{"compound": "MgHg7SSe7", "space_group": "P3m1, #156", "method": "HSEsol+SOC", "remark": "doubtful: the gap is so narrow that the bands may be crossed or inverted", "calculated band gap [eV]": 0.1}